crystal & symmetry & functional & theoretical E$_{gap}$ [eV] & lab value \\
\hline
KCaF$_{3}$ & No. 161 & DFT-HSE06 & 8.9 & KCaF3 (Pnma): band gap = 10.86 eV \\
Sr$_{2}$ZnO$_{2}$Br$_{2}$ & No. 139 & HSEsol & 3.2 & - \\
LiV$_{2}$Ru$_{4}$As & No. 123 & DFT-r2SCAN & 0.0 & - \\
Cs$_{3}$Mn$_{3}$V$_{4}$O$_{16}$ & No. 2 & r²SCAN+U & 1.1 & - \\
CsAlI$_{4}$ & No. 121 & DFT-HSE06 & 4.5 & - \\
Sr$_{2}$Th$_{3}$Pa$_{2}$O$_{13}$ & No. 166 & DD-r²SCANH with spin-orbit coupling & 4.6 & - \\
defect chalcopyrite CdGa2Te4 & I-4 & HSE06 with spin-orbit coupling & 1.7 & - \\
CsTaF6 & P42/mcm & GW (G₀W₀@r²SCAN) & 11.3 & - \\
RaBaHf$_{2}$O$_{6}$ & No. 194 & DFT-HSE06 & 4.8 & - \\
Ca$_{5}$Al$_{2}$S$_{8}$ & No. 81 & DFT-r2SCAN & 3.7 & - \\
CaSO$_{4}$ & No. 141 & DD-RSH-CAM & 10.7 & - \\
Na2AuAs & Cmcm & DFT-HSE06 & 0.8 & - \\
LiBeCl$_{3}$ & No. 20 & r²SCAN0 & 8.8 & - \\
BaPa$_{2}$O$_{6}$ & No. 194 & r²SCANh & 4.6 & - \\
Th$_{2}$Co$_{2}$AlC & No. 71 & DFT-r2SCAN & 0.0 & - \\
Na$_{2}$B$_{3}$ & No. 139 & DFT-HSE06 & 1.3 & - \\